First-principles data

Sr on the Hf sublattice at the 180° domain boundary on (100) in polar orthorhombic HfO2 (Pca2_1, No. 29), defect of charge -2 at (0, 0, 0) in paraelectric parent coordinates, one per 51 Å² of wall, tetragonal pattern unreversed, polar layers unshifted, oxygen staying within its cation tetrahedron as the wall advances; HSE06 on r2SCAN+rVV10 geometries (remark: not checked against measurements; depends on the cell's width); ΔE‡ for motion of the undefected domain wall, same area of wall: 0.337 eV
Y in place of Zr paired with a vacancy of O at the 180° domain wall on (010) in polar orthorhombic (Pca21) ZrO2, with the tetragonal pattern reversed and the polar layers in register, which is locally Pbca, charge +1, defect at (0, 0, 0) and (0.25, -0.25, 0.25) of the non-polar parent's cell, 3-fold O site, one defect per 54 Å² of wall, wall moving with oxygen crossing the cation plane; PBEsol on r2SCAN+rVV10 geometries (remark: not checked against measurements); ΔE‡ for motion of the undefected domain wall, same area of wall: 0.650 eV
Y on the Hf sublattice at the 180° domain boundary on (100) in polar orthorhombic HfO2 (Pca2_1, No. 29), defect of charge -1 at (0, 0, 0) in paraelectric parent coordinates, one per 51 Å² of wall, tetragonal pattern unreversed, polar layers unshifted, oxygen staying within its cation tetrahedron as the wall advances; HSE06 on r2SCAN+rVV10 geometries (remark: not checked against measurements; depends on the cell's width); ΔE‡ for motion of the undefected domain wall, same area of wall: 0.337 eV
proton bound to O at the 180° domain wall on (11-20) in R3c LiNbO3, Y wall, defect charge +1 e, site (0.25, 0.625, 0.875) of the paraelectric rhombohedral parent cell, A_wall = 82 Å² per defect; r2SCAN+rVV10 (remark: not checked against measurements); ΔE‡ for motion of the undefected domain wall, same area of wall: 0.212 eV
proton bound to O at the 180° domain wall on (11-20) in R3c LiTaO3, Y wall, defect charge +1 e, site (0.625, 0.875, 0.25) of the paraelectric rhombohedral parent cell, A_wall = 81 Å² per defect; r2SCAN+rVV10 (remark: not checked against measurements); ΔE‡ for motion of the undefected domain wall, same area of wall: 0.130 eV
interstitial O at the 180° domain wall on (010) in polar orthorhombic (Pca21) Hf0.5Zr0.5O2, X2^- mode changes sign across the DW, polar layers unshifted (locally Pbca), [001] layered cation ordering, q = -2, site (0.5, 0, 1) in the nonpolar reference cell, 1 defect/53 Å² of DW, DW motion by O shifts across the cation plane; r2SCAN+rVV10 (remark: not checked against measurements); ΔE‡ for motion of the undefected domain wall, same area of wall: 0.743 eV
a vacancy of O at the 180° domain wall on (10-10) in wurtzite ZnO, the zigzag inversion boundary IDB*, charge +2, one defect per 201 Å² of wall, wall moving held flat; r2SCAN+rVV10 (remark: not checked against measurements); ΔE‡ for motion of the undefected domain wall, same area of wall: 2.947 eV
V_Al–O_N at the 180° (21-30) DW in w-AlN, IDB*, kink density 1 per 2.5 cells, wall displacement via kink migration, defect charge state q = -2, located at (0.333, 0.667, 0) and (0.333, 0.667, -0.5) in the non-polar reference (parent) cell, wall coverage one per 82 Å²; LDA on r2SCAN+rVV10 geometries (remark: not checked against measurements); ΔE‡ for motion of the undefected domain wall, same area of wall: 0.976 eV
Sr in place of Hf at the 180° domain wall on (010) in polar orthorhombic (Pca21) Hf0.5Zr0.5O2, with the tetragonal pattern reversed and the polar layers in register, which is locally Pbca, cations ordered in planes that alternate along c, charge -2, defect at (0, 0, 0) of the non-polar parent's cell, one defect per 53 Å² of wall, wall moving with oxygen crossing the cation plane; PBEsol on r2SCAN+rVV10 geometries (remark: not checked against measurements); ΔE‡ for motion of the undefected domain wall, same area of wall: 0.729 eV
Sc_Ga–O_N pair at the 180° (21-30) domain wall in wurtzite GaN, IDB*, kink density 1 per 2.5 cells, wall displacement via kink migration, defect charge state q = +1, located at (0.333, 0.667, 0) and (0.333, 0.667, -0.5) in the non-polar reference (parent) cell, wall coverage one per 87 Å²; HSE06 on r2SCAN+rVV10 geometries (remark: not checked against measurements); ΔE‡ for motion of the undefected domain wall, same area of wall: 1.137 eV
Y_Hf–V_O complex at the 180° (010) domain wall in orthorhombic Pca2_1 Hf0.5Zr0.5O2, tetragonal pattern maintained, in-register polar layers, cation planes alternating along the c axis, defect charge +1, sites (0, 0, 0) and (0.25, -0.25, 0.25) in nonpolar parent coordinates, O site with CN = 3, DW area per defect 53 Å², DW motion keeping each O in its cation tetrahedron; HSE06 on r2SCAN+rVV10 geometries (remark: not checked against measurements); ΔE‡ for motion of the undefected domain wall, same area of wall: 0.145 eV
Hf in place of Al at the 180° domain wall on (21-30) in wurtzite AlN, an IDB* with a kink every 2½ cells, whose step moves those kinks, at +4% biaxial strain across the polar axis, charge +1, one defect per 83 Å² of wall; PBEsol on r2SCAN+rVV10 geometries (remark: not checked against measurements); ΔE‡ for motion of the undefected domain wall, same area of wall: 0.581 eV
Gd on the Hf sublattice at the 180° domain boundary on (100) in polar orthorhombic Hf0.5Zr0.5O2 (Pca2_1, No. 29), with the tetragonal pattern reversed and the polar layers in register, cations ordered in planes that alternate along c, charge -1, defect at (0, 0, 0) of the non-polar parent's cell, one defect per 51 Å² of wall, wall moving with oxygen crossing the cation plane; r2SCAN on r2SCAN+rVV10 geometries (remark: not checked against measurements); ΔE‡ for motion of the undefected domain wall, same area of wall: 0.105 eV
La on the Hf sublattice at the 180° domain boundary on (110) in polar orthorhombic Hf0.5Zr0.5O2 (Pca2_1, No. 29), with the tetragonal pattern reversed and the polar layers in register, cations ordered in planes that alternate along c, charge -1, defect at (0.5, 0.5, 0) of the non-polar parent's cell, one defect per 74 Å² of wall, wall moving with oxygen crossing the cation plane; LDA on r2SCAN+rVV10 geometries (remark: not checked against measurements; depends on the cell's width); ΔE‡ for motion of the undefected domain wall, same area of wall: 0.257 eV
O vacancy at the 180° domain wall on (100) in polar orthorhombic (Pca2₁) ZrO2, 3-coordinate O site, defect at (0.25, 0.75, 0.25) of the nonpolar prototype cell, charge state 0, one per 51 Å² of a wall that preserves the tetragonal pattern and polar-layer registry and moves with each O staying in its cation tetrahedron; PBEsol on r2SCAN+rVV10 geometries (remark: not checked against measurements; depends on the cell's width); ΔE‡ for motion of the undefected domain wall, same area of wall: 0.198 eV
N on the O sublattice at the 180° domain boundary on (100) in polar orthorhombic ZrO2 (Pca2_1, No. 29), 3-coordinate O site, defect at (0.25, 0.75, 0.25) of the nonpolar prototype cell, charge state -1, one per 51 Å² of a wall that preserves the tetragonal pattern and polar-layer registry and moves with each O staying in its cation tetrahedron; PBEsol on r2SCAN+rVV10 geometries (remark: not checked against measurements; depends on the cell's width); ΔE‡ for motion of the undefected domain wall, same area of wall: 0.198 eV
Sc on the Hf sublattice at the 180° domain boundary on (100) in polar orthorhombic Hf0.5Zr0.5O2 (Pca2_1, No. 29), with the tetragonal pattern reversed and the polar layers in register, cations ordered in planes that alternate along c, charge -1, defect at (0, 0, 0) of the non-polar parent's cell, one defect per 51 Å² of wall, wall moving with oxygen crossing the cation plane; r2SCAN+rVV10 (remark: not checked against measurements); ΔE‡ for motion of the undefected domain wall, same area of wall: 0.112 eV
B_Al–O_N pair at the 180° (10-10) domain wall in wurtzite AlN, zigzag inversion domain wall IDB*, charge +1, defect on sites (0.333, 0.667, 0) and (0.333, 0.667, -0.5) of the non-polar prototype cell, one defect in every 93 Å² of wall plane, wall held planar throughout its motion; HSE06 on r2SCAN+rVV10 geometries (remark: not checked against measurements); ΔE‡ for motion of the undefected domain wall, same area of wall: 3.071 eV
O vacancy at the 180° domain wall on (010) in polar orthorhombic (Pca2₁) HfO2, with the tetragonal pattern kept and the polar layers in register, at -1% biaxial strain across the polar axis, charge +2, defect at (0.25, 0.75, 0.25) of the non-polar parent's cell, 3-fold O site, one defect per 53 Å² of wall, wall moving with oxygen staying in its cation tetrahedron; LDA on r2SCAN+rVV10 geometries (remark: not checked against measurements); ΔE‡ for motion of the undefected domain wall, same area of wall: 0.128 eV
La in place of Zr paired with a vacancy of O at the 180° domain wall on (100) in polar orthorhombic (Pca21) ZrO2, with the tetragonal pattern reversed and the polar layers in register, charge +1, defect at (0, 0, 0) and (0.25, -0.25, -0.25) of the non-polar parent's cell, 3-fold O site, one defect per 51 Å² of wall, wall moving with oxygen crossing the cation plane; LDA on r2SCAN+rVV10 geometries (remark: not checked against measurements); ΔE‡ for motion of the undefected domain wall, same area of wall: 0.103 eV
vacant Ga site at the (10-10)-oriented 180° domain wall in w-GaN, IDB* zigzag inversion boundary, net charge -3 on the defect, defect density on the wall 1 per 99 Å², wall moving as a whole flat front; LDA on r2SCAN+rVV10 geometries (remark: not checked against measurements); ΔE‡ for motion of the undefected domain wall, same area of wall: 3.459 eV
Al_Hf–V_O complex at the 180° (010) domain wall in orthorhombic Pca2_1 Hf0.5Zr0.5O2, Pbca-like wall with tetragonal mode reversed and polar layers in registry, layered cation order along c, q = +1, defect pair at (0, 0, 0) and (-0.25, -0.25, 0.25) in the nonpolar parent cell, 3-fold coordinated O site, one pair per 53 Å² of wall, wall motion with O passing through the cation plane; HSE06 on r2SCAN+rVV10 geometries (remark: not checked against measurements); ΔE‡ for motion of the undefected domain wall, same area of wall: 0.849 eV
substitutional N_O at the 180° domain boundary on (100) in tetragonal BaTiO3, epitaxially strained to SrTiO3 (a and b fixed), charge state q = -1, defect at fractional coordinates (0.5, 0.5, 0) of the non-polar parent cell, one defect per 65 Å² of wall, planar wall motion; r2SCAN+rVV10 (remark: not checked against measurements); ΔE‡ for motion of the undefected domain wall, same area of wall: 0.296 eV
vacant N site at the (10-10)-oriented 180° domain wall in w-AlN, IDB*-type zigzag wall, +4% biaxial c-plane strain, defect charge +1, wall area per defect 94 Å², migration under a flat-wall constraint; LDA on r2SCAN+rVV10 geometries (remark: not checked against measurements); ΔE‡ for motion of the undefected domain wall, same area of wall: 1.817 eV